Compound	System	Method	Remark	d_TS(Ir-O), breaking bond [Å]	TS O···H distance (bond formation) [Å]	Imaginary frequency of the transition state (magnitude, rigid slab) [cm^-1]	net Bader charge on the adsorbate in the activated complex [e]	ZPE(TS) − ZPE(reactant state) [eV]
reaction Ir(C2H4)2(acac)* + H* → Ir(C2H4)2* + Hacac* on Ir(211)	Hacac: acetylacetone (enol), acac: acetylacetonate	rev-vdW-DF2	DFT didn't follow the whole path	2.12	3.54	39	-0.10	-0.01